Task: estimate the PBEsol result for a neutral F vacancy defect (VF) (site 2 of 3) in Li2MoOF5 (No. 8) (relative to the pure elements, supercell of 27 atoms).
Answer: ΔEf 4.98 eV